Calculated properties

r²SCAN+SOC predicts that the neutral P self-interstitial (P_i) in In2BPAs2 in Imm2 (30-atom host supercell, chemical potentials taken from the elemental phases) (remark: doubtful: it includes the strain energy of another functional's geometry) has an energy of formation of -1.06 eV.
r2SCAN gives Si replacing Sb (Si_Sb) in Mg2RhNiSb2 in C2/c (1-in-8 replacement) a lattice parameter a of 8.466 Å, a lattice constant b of 12.42 Å, a lattice constant c of 5.946 Å, a mean dopant–neighbour distance over the 10 closest atoms of 2.726 Å and a lattice volume change on a per-atom basis of -1.858 %.
PBEsol gives Ga substituting for Ni (site 4 of 4) in Fe3CoNi4 in R3m (6.25% Ga) a lattice parameter a of 2.470 Å, a lattice constant c of 48.89 Å, a mean dopant–neighbour distance over the 12 closest atoms of 2.493 Å and a lattice volume change on a per-atom basis of 2.153 %.
r2SCAN predicts that P replacing O (P_O) (site 1 of 3) in a sheet of SnI2O6F2 (1-in-18 replacement) (remark: doubtful) has an electron affinity of 4.75 eV.
PBEsol predicts that Mn replacing Re (Mn_Re) (6-fold site) in C14 Laves phase TmRe2 (1-in-24 replacement) has a mean density of states in a window of roughly ±0.4 eV centred on E_F of 2.668 states/eV per atom, a near-E_F spin polarization of -72.78 %, a total spin magnetic moment of the cell of 17.52 μB and a max. atomic spin moment m_s of 1.481 μB.
DD-r²SCANH predicts that Re replacing Mg (Re_Mg) in chalcopyrite MgSiP2 in I-42d (1-in-16 replacement) has a total spin magnetic moment of the cell of 1 μB and a max. atomic spin moment m_s of 0.512 μB.
r2SCAN gives the Heusler CeCu2In(110) surface (7.0-Å-thick slab) a total magnetic moment per atom of 0.16 μ_B/atom.
PBEsol predicts that IrIn2O6 in P4_2/mnm (remark: doubtful) has a volume of 12.3 Å³/atom.
HSE06 predicts that the BaLa8Ir4(110) surface in C2/m (8.2-Å-thick slab) has an E_vac − E_F of 2.59 eV.
HSE06 gives CaLaNi4In2 in Pmm2 a mean density of states in a window of roughly ±0.4 eV centred on E_F of 0.494 states/eV per atom.
mBEEF predicts that Mg substituting for Si in ZrSiO4 in I41/amd (1 in 6) has a total spin magnetic moment of the cell of 1.999 μB and a max. atomic spin moment m_s of 0.319 μB.
SCAN+rVV10 predicts that the (10-10) surface of ScNi3Ga2 in P63/mmc (7.0 Å film) has a mean density of states in a window of roughly ±0.2 eV centred on E_F of 0.763 states/eV per atom.